Computed values

compound, space group, system, functional, result, observed
monoclinic Ca₃HgO₄, C2/m, temperature: 300, Boltzmann equation in r2SCAN+rVV10, "κl,avg (300 K, phonon BTE, r2SCAN) 9.96 W/mK", -
Li2Th3As2O4, I4/mmm, temperature: 300, Boltzmann equation in r2SCAN, "κl,avg (300 K, phonon BTE, r2SCAN) 8.08 W/mK; lattice thermal conductivity along the least conductive direction at room temperature (r2SCAN) 3.32 W/mK; lattice thermal conductivity anisotropy κ_max/κ_min at room temperature (r2SCAN) 3.1; mean relative phonon linewidth at room temperature (r2SCAN) 1.5 %; r2SCAN BTE coherent share of κ_lat at room temperature 3 %", -
ZrSiO4, I41/amd, "temperature: 300, grain: 20", Boltzmann equation in r2SCAN, "κl,avg (300 K, phonon BTE, r2SCAN) 21.46 W/mK; r2SCAN lattice thermal conductivity at room temperature for a grain size of 20 nm 7.4 W/mK", "thermal conductivity = 5.02 W/(m K) (zircon, ceramic, 298 K)"
TaO2I, Cmcm, temperature: 300, Boltzmann equation in r2SCAN+rVV10, "κl,avg (300 K, phonon BTE, r2SCAN) 12.65 W/mK; κ_lat along the lowest-conductivity axis (T = 300 K, BTE, r²SCAN) 1.32 W/mK; ratio of the largest to the smallest principal lattice thermal conductivity at room temperature in r2SCAN with van der Waals interactions 15.6; mode-averaged phonon linewidth normalized by frequency at room temperature in r2SCAN with van der Waals corrections 1.5 %; r2SCAN BTE coherent share of κ_lat at room temperature 1 %", -
Tb6MgO6Cl8, P-3m1, temperature: 300, Boltzmann equation in r2SCAN+rVV10, "κl,avg (300 K, phonon BTE, r2SCAN) 10.60 W/mK; max-to-min anisotropy ratio of the phonon thermal conductivity at room temperature from r²SCAN BTE calculations 29.82; average relative linewidth ⟨Γ/ω⟩ at room temperature from the r2SCAN phonon Boltzmann equation 1.5 %; r2SCAN BTE coherent share of κ_lat at room temperature 1 %", -
rhombohedral Be₃Al₃C₃N, R3m, temperature: 300, Boltzmann equation in r2SCAN, "κl,avg (300 K, phonon BTE, r2SCAN) 25.05 W/mK", -
orthorhombic TiGeO₄, Cmmm, temperature: 300, Boltzmann equation in r2SCAN, "κl,avg (300 K, phonon BTE, r2SCAN) 19.53 W/mK", -
trigonal Dy₂MgO₂Cl₄, P3̄m1, temperature: 300, Boltzmann equation in r2SCAN+rVV10, "κl,avg (300 K, phonon BTE, r2SCAN) 9.29 W/mK; κ_lat along the lowest-conductivity axis (T = 300 K, BTE, r²SCAN) 0.64 W/mK; ratio of the largest to the smallest principal lattice thermal conductivity at room temperature in r2SCAN with van der Waals interactions 21.4; mode-averaged phonon linewidth normalized by frequency at room temperature in r2SCAN with van der Waals corrections 1.8 %; r2SCAN BTE coherent share of κ_lat at room temperature 1 %", -
monoclinic Ba₂GeSe₄, P2₁/m, temperature: 300, Boltzmann equation in r2SCAN+rVV10, "κl,avg (300 K, phonon BTE, r2SCAN) 0.66 W/mK; κ_lat along the lowest-conductivity axis (T = 300 K, BTE, r²SCAN) 0.59 W/mK; max-to-min anisotropy ratio of the phonon thermal conductivity at room temperature from r²SCAN BTE calculations 1.26; mode-averaged phonon linewidth normalized by frequency at room temperature in r2SCAN with van der Waals corrections 4.0 %; coherence fraction κC/(κP + κC) at room temperature in vdW-corrected r2SCAN 20 %", -
orthorhombic Rb₂Se, Pnma, temperature: 300, Boltzmann equation in r2SCAN, "κl,avg (300 K, phonon BTE, r2SCAN) 0.49 W/mK", -
RaNiO2, Cmcm, temperature: 300, Boltzmann equation in r2SCAN+rVV10, "κl,avg (300 K, phonon BTE, r2SCAN) 7.24 W/mK", -
Pb2TeO5, C2/c, temperature: 300, Boltzmann equation in r2SCAN, "κl,avg (300 K, phonon BTE, r2SCAN) 1.48 W/mK", -